Calculated properties

When the Mo_{Zr} defect in PZT 50/50 (space group R3m) is calculated with HSE06, the nearest-neighbour Mo–O distance, charge state +2 is 1.77 Å, the molybdenum displacement from the lattice site in the +2 charge state is 0.05 Å, the nearest-neighbour Mo–O distance, charge state +1 is 1.74 Å, the molybdenum displacement from the lattice site in the +1 charge state is 0.05 Å, the nearest-neighbour Mo–O distance, charge state 0 is 1.90 Å and the molybdenum displacement from the lattice site in the 0 charge state is 0.10 Å. We ran HSE06 (partly with r²SCAN force constants) + T-matrix and Boltzmann transport on the Nb_{Si} defect in diamond cubic silicon (defect density 1e20 cm-3, -1 charge state, 2 unpaired spins, electron-phonon scattering not included) (remark: the same calculation in r2SCAN missed its lab check on dopants that give free carriers; leaves out scattering by the defect's spin or reorientation; from a small supercell, whose images affect the defect strongly) and found that its κ_lat at 300 K with the defects modeled as pure mass disorder is 93.4 W/(m K) and its κ_L (300 K, defect IFC perturbation only) is 93.0 W/(m K). We ran rev-vdW-DF2 on NiAl(110), Al/Ni-terminated: SiC* → C* + Si* (remark: not checked against measurements) and found that its reaction energy at infinite separation of the adsorbed species is -0.05 eV. We ran rev-vdW-DF2//r²SCAN+rVV10 on H2 adsorbed on clean Ru(10-10) (0.92 nm² surface unit cell) (remark: this method missed its lab check on desorption; its electronic state is in doubt; r2SCAN+rVV10's magnetism here may be an artefact; the adsorbed molecule has a nearly broken bond) and found that its molecular adsorption energy (negative if bound) is -0.59 eV.